DFT results

With r2SCAN+rVV10, we obtain for perovskite CaTiO3:La,Al (3 La_Ca + 3 Al_Ti per 8 f.u.) (one quasi-random cell, stress-free) (remark: not checked against measurements; the perovskite cell's tilts and polarity may come from its cation order) a formation energy relative to 0.625 perovskite CaTiO3 + 0.375 perovskite LaAlO3 of 66.0 meV per formula unit.